Simulation summary

When Nb4TeS in Imma is calculated with rev-vdW-DF2 (remark: doubtful: it includes the strain energy of another functional's geometry), the energy of mixing ΔE_mix (reference states: Nb₂Te and Nb₂S, both in space group P4/nmm) is -12.41 meV/atom.